Within PBEsol, the (11-20) surface of CrN (P63/mmc) (5.3 Å film) is found to have a work function φ of 4.53 eV. A (100)-oriented surface of Hf5N4 (No. 87) (10.6 Å thin film) was studied in r2SCAN+D3(BJ), where its work function φ equals 2.80 eV. Within PBEsol, a (001)-oriented surface of Pt8PdAl2 (No. 12) (17.8 Å thin film) is found to have a work function φ of 5.00 eV. A (11-20)-oriented surface of SrMgCu2Ga2 (No. 164) (8.5 Å thin film) was studied in HSE12, where its work function φ equals 3.60 eV. A (101)-oriented surface of BaCaPt (No. 129) (12.2 Å thin film) was studied in BEEF-vdW, where its work function φ equals 3.14 eV. A (11-20) thin film of Mg3Pd (approximately 12 Å thick, with Cd on the outermost Mg sites) was studied in r2SCAN, where its work function φ equals 4.16 eV. A (101) thin film of PtTe (approximately 14 Å thick, with Se on the outermost Te sites) was studied in PBEsol, where its work function φ equals 5.15 eV. Within r2SCAN, a (101)-oriented surface of LaIn6 (No. 125) (7.8 Å thin film) is found to have a work function φ of 4.02 eV. A (110)-oriented surface of ScHfN2 (No. 123) (4.5 Å thin film) was studied in HSE06, where its work function φ equals 2.14 eV. Within PBEsol, a (001)-oriented surface of Sr5Ga2 (No. 15) (8.1 Å thin film) is found to have a work function φ of 2.77 eV. A (110)-oriented surface of Sc2Au3Ag (No. 99) (7.4 Å thin film) was studied in HSEsol, where its work function φ equals 4.21 eV. A (001)-oriented surface of Au2Cu (No. 139) (5.7 Å thin film) was studied in r2SCAN, where its work function φ equals 4.94 eV.